formula & space group & system & method & result \\
\hline
NaAgTe & Pbca & temperature: 300 & Boltzmann equation in PET-MAD, on a structure that the potential relaxed and DFT didn't & mean relative phonon linewidth at 300 K (BTE, machine-learning potential) 12.00 % \\
Cd2SbI & I-42d & temperature: 300 & Boltzmann equation in PET-OMAD, on a structure that the potential relaxed and DFT didn't & mean relative phonon linewidth at 300 K (BTE, machine-learning potential) 8.70 % \\
As$_{2}$MgZn$_{2}$ & P4$_{2}$/nmc, No. 137 & temperature: 300 & Boltzmann equation in PET-MAD, on a structure that the potential relaxed and DFT didn't & mean relative phonon linewidth at 300 K (BTE, machine-learning potential) 29.30 % \\
Ba3Ag2Si2Te8 & I-42d & temperature: 300 & Boltzmann equation in PET-MAD, on a structure that the potential relaxed and DFT didn't & mean relative phonon linewidth at 300 K (BTE, machine-learning potential) 13.32 % \\
AgBiS$_{2}$ & C2/c, No. 15 & temperature: 300 & Boltzmann equation in PET-MAD, on a structure that the potential relaxed and DFT didn't & mean relative phonon linewidth at 300 K (BTE, machine-learning potential) 9.20 % \\
Zn2GeCl6 & Pna21 & temperature: 300 & Boltzmann equation in PET-MAD, on a structure that the potential relaxed and DFT didn't & mean relative phonon linewidth at 300 K (BTE, machine-learning potential) 12.28 % \\
K$_{3}$AlCH$_{2}$Se$_{2}$ & Pbca, No. 61 & temperature: 300 & Boltzmann equation in PET-MAD, on a structure that the potential relaxed and DFT didn't & mean relative phonon linewidth at 300 K (BTE, machine-learning potential) 9.19 % \\
Na2BaW2O8 & R-3 & temperature: 300 & Boltzmann equation in PET-MAD, on a structure that the potential relaxed and DFT didn't & mean relative phonon linewidth at 300 K (BTE, machine-learning potential) 11.34 % \\
Cs5TlSc2B4O12 & P1 & temperature: 300 & Boltzmann equation in PET-MAD, on a structure that the potential relaxed and DFT didn't & mean relative phonon linewidth at 300 K (BTE, machine-learning potential) 8.65 % \\
CsF$_{4}$O$_{2}$RbW & Cm, No. 8 & temperature: 300 & Boltzmann equation in PET-MAD, on a structure that the potential relaxed and DFT didn't & mean relative phonon linewidth at 300 K (BTE, machine-learning potential) 9.30 % \\
Er$_{2}$O$_{5}$V & Pnma, No. 62 & temperature: 300 & Boltzmann equation in PET-OMat, on a structure that the potential relaxed and DFT didn't & mean relative phonon linewidth at 300 K (BTE, machine-learning potential) 2.37 %; coherence (tunnelling) conductivity normalised to total κ$_{L}$ at 300 K (BTE, MLIP force constants) 7.67 %; relative contribution of four-phonon processes to the scattering of heat-carrying modes at 300 K, from the Boltzmann transport equation with a machine-learned potential 3.9 %; Λ at κ$_{cum}$/κ$_{L}$ = 0.5 (MLP-based phonon BTE, 300 K) 49.5 nm \\
Mg4VO5 & R-3m & temperature: 300 & Boltzmann equation in PET-OMat, on a structure that the potential relaxed and DFT didn't & mean relative phonon linewidth at 300 K (BTE, machine-learning potential) 0.96 %; coherence (tunnelling) conductivity normalised to total κ$_{L}$ at 300 K (BTE, MLIP force constants) 3.38 %; relative contribution of four-phonon processes to the scattering of heat-carrying modes at 300 K, from the Boltzmann transport equation with a machine-learned potential 11.6 %; Λ at κ$_{cum}$/κ$_{L}$ = 0.5 (MLP-based phonon BTE, 300 K) 15.8 nm \\
O$_{8}$V$_{2}$Zn$_{3}$ & I$\bar{4}$, No. 82 & temperature: 300 & Boltzmann equation in PET-MAD, on a structure that the potential relaxed and DFT didn't & mean relative phonon linewidth at 300 K (BTE, machine-learning potential) 9.26 % \\
Cu$_{3}$O$_{2}$Tl & P$\bar{3}$m1, No. 164 & temperature: 300 & Boltzmann equation in PET-MAD, on a structure that the potential relaxed and DFT didn't & mean relative phonon linewidth at 300 K (BTE, machine-learning potential) 12.79 % \\
Br$_{4}$CsGa & Pna2$_{1}$, No. 33 & temperature: 300 & Boltzmann equation in PET-MAD, on a structure that the potential relaxed and DFT didn't & mean relative phonon linewidth at 300 K (BTE, machine-learning potential) 32.27 % \\
TlCuO & I-4m2 & temperature: 300 & Boltzmann equation in PET-MAD, on a structure that the potential relaxed and DFT didn't & mean relative phonon linewidth at 300 K (BTE, machine-learning potential) 9.62 % \\